Computed values

compound & space group & system & method & remark & result \\
\hline
MnGa4 & Im-3m & neutral Ga-on-Mn antisite, 30-atom cell, Mn-rich & optB88-vdW & doubtful: it includes the strain energy of another functional's geometry & defect formation energy 3.75 eV \\
Cd2SSe & R-3m & - & LDA (VWN) & - & density of electronic states g(E) within roughly 0.4 eV on either side of the Fermi level 0.167 states/eV per atom \\
MgGeAsP & I212121 & - & HSE06 & - & theoretical band-gap energy 1.83 eV \\
MnNiP & P-62m & neutral Mn vacancy, 27-atom cell & GGA-PBE & - & density of electronic states g(E) within roughly 0.4 eV on either side of the Fermi level 0.611 states/eV per atom; electron spin polarization in an energy window around E_F -34.95 %; net spin magnetization integrated over the cell 18.87 μB; maximum site-projected spin moment 2.492 μB \\
hexagonal Gd2O3 & P-3m1 & (0001) surface, 17.5 Å film & GGA-PBE & - & maximum site-projected spin moment 6.885 μB \\
niobium phosphide & I41md & (110) surface, 7.1 Å film & LDA & - & WF 4.35 eV \\
B2NP & P3m1 & neutral P-on-N antisite, 36-atom cell, from the pure elements & GGA-PBEsol & - & defect formation energy 0.37 eV \\
filled skutterudite Fe4LaP12 & - & - & r²SCAN & doubtful & density of electronic states g(E) within roughly 0.4 eV on either side of the Fermi level 0.299 states/eV per atom \\
dihafnium sulfide & P63/mmc & (10-10) surface, 11.6 Å film & GGA-PBEsol & - & WF 3.97 eV \\
rock salt yttrium arsenide & Fm-3m & (001) surface, 17.2 Å film & GGA-PBEsol & - & specific surface energy 0.77 J/m2 \\
Al2GaSb3 & P3m1 & (11-20) surface, 6.5 Å film & GGA-PBEsol & doubtful & WF 4.86 eV \\
Ni2PI & Pmn21 & - & r²SCAN+rVV10 & - & density of electronic states g(E) within roughly 0.2 eV on either side of the Fermi level 0.539 states/eV per atom \\